First-principles data

formula, theory, remark, "dimerisation energy (per dimer, negative if bound) [eV]"
gaseous GaF2(NMe2), HSE06-D3(BJ)//r²SCAN+rVV10, only r2SCAN+rVV10 has a lab check's verdict, -2.54
gaseous AlF(CH3)2, ωB97M-V//r²SCAN+rVV10, only r2SCAN+rVV10 has a lab check's verdict, -1.95
gaseous InF(OCH3)2, HSE06-D3(BJ)//r²SCAN+rVV10, only r2SCAN+rVV10 has a lab check's verdict, -2.29